Calculated properties

Compound, System, Method, Result
transition-state structure for the Si(OSiH3)3(OSiCl2(CH2CH2CH3)) + CH3Cl channel of the gas-phase SiCl3(CH2CH2CH3) + Si(OCH3)(OSiH3)3 reaction, singlet path; second reactant: a molecular model of a methoxy group; surface modeled: silica, ωB97X-D3(BJ), C-Cl distance (forming bond) 2.61 Å; C-Cl Mayer bond order (forming bond) 0.40
entrance-channel complex for gas-phase MoOCl4 + Si(OCH3)(OSiH3)3 → MoO(OSi(OSiH3)3)Cl3 + CH3Cl, singlet; second reactant: a molecular model of a methoxy group; surface modeled: silica, ωB97X-D3(BJ), C-Cl distance (bond that the reaction forms) 3.21 Å; C-Cl Mayer bond order (bond that the reaction forms) 0.00